[r2SCAN+rVV10] antipolar Pbca ZrO₂ co-doped with 12.5% V on the cation sublattice and 6.25% N on the anion sublattice, stress-free, one quasi-random Zr28V4O60N4 cell: effective coordination of V atoms = 3.5, average bond length lav of V = 1.841 Å, effective coordination of Zr atoms = 6.8, average bond length lav of Zr = 2.144 Å, effective coordination of O atoms = 3.4, average bond length lav of O = 2.132 Å